Formula, Symmetry, Method, Isotropic shear modulus μ (Hill approximation) [GPa], VRH Young's modulus [GPa], Elastic stiffness c11 [GPa], Elastic stiffness c12 [GPa], Elastic stiffness c44 [GPa], Poisson's ratio (Voigt–Reuss–Hill average)
L12 MnPd3, Pm-3m, SevenNet-0 (machine-learned potential), 36.91, 97.66, 115.8, 79.88, 59.53, 0.323